DFT results

r2SCAN predicts that orthorhombic W₂ZrB₄ (space group #71) has a G of 220 GPa and an elastic modulus of 534 GPa.
r2SCAN+D4 gives rhombohedral Ga₂Sb₂Se₃ (space group #160) a compression modulus of 38 GPa.
the learned potential PET-MAD, at its own relaxed structure and not DFT's predicts that LaHfAsO6 (space group P21/c) has a mean atomic volume of the MLFF-optimized structure of 13.34 Å^3/atom, a MLIP formation energy (MLIP-relaxed structures) of -2.916 eV atom⁻¹ and a machine-learned force field energy above the hull of competing phases at MLFF-optimised geometries of 91 meV atom⁻¹.
HSE06 predicts that HfWOs2 (space group Fm-3m) has a computed electronic band gap of 0.00 eV.
r2SCAN gives monoclinic Tm₂Sr₃Si₅ (space group #11) (remark: 4f moments left out; the magnetic order is undecided) a max. atomic moment of 0.09 μ_B, a magnetic polarization J of 0.02 T and an absolute spin polarisation at the Fermi level of 10 %.
r2SCAN predicts that orthorhombic Ba₃P₂F₄ (space group #20) has an atomic volume of 23.5 Å^3/atom.
r2SCAN gives Ca3Ga3As4 (space group P21/m) a computed electronic band gap of 0.45 eV.
r2SCAN gives tetragonal Pd₅NiTe (space group #123) an E_f of -0.13 eV atom⁻¹.
r2SCAN+rVV10 predicts that hexagonal TaCN₃ (space group #187) has an E_f of -0.47 eV atom⁻¹.
r2SCAN+rVV10 gives orthorhombic Mg₂SrO₃ (space group #71) a density of 4.21 g/cc, a decomposition energy (negative if stable) of 72 meV atom⁻¹ and a cohesive energy per atom of 5.31 eV atom⁻¹.
r2SCAN+rVV10 gives VMoS4F (space group P1) (remark: the magnetic order is undecided) a max. atomic moment of 1.77 μ_B, a magnetic polarization J of 0.08 T, an absolute spin polarisation at the Fermi level of 48 % and a FM stabilisation energy against the most favourable competing order of -67 meV per magnetic atom.
r2SCAN predicts that rhombohedral V₁₄AlN₁₅ (space group #166) has a compression modulus of 350 GPa.
r2SCAN predicts that orthorhombic W₅SrSi₃ (space group #51) has a density of 11.28 g/cc, a decomposition energy (negative if stable) of 57 meV atom⁻¹, a cohesive energy per atom of 6.35 eV atom⁻¹ and a DOS(E_F) of 0.34 per eV per atom.
r2SCAN gives tetragonal titanium beryllide an atomic volume of 8.6 Å^3/atom.
r2SCAN+rVV10 gives monoclinic Fe₃Tl₂RbO₆ (space group #4) a compression modulus of 35 GPa.
PET-OMat, harmonic, on a structure that the potential relaxed and DFT didn't gives orthorhombic RuGd₂O₅ (space group #62) a wavenumber of the lowest-lying q = 0 optical phonon computed with an ML potential (negative for an unstable mode) of 41 cm⁻¹, a MLIP highest zone-center phonon frequency without the non-analytical correction of 692 cm⁻¹, a lowest phonon frequency at cell-doubling wavevectors from a machine-learning potential (negative if imaginary) of 35 cm⁻¹, a largest imaginary phonon frequency from a machine-learning potential (given as negative, 0 if none) of 0 cm⁻¹, a highest phonon frequency from a machine-learned interatomic potential of 692 cm⁻¹ and an average vibrational frequency calculated with a machine-learned force field of 290 cm⁻¹.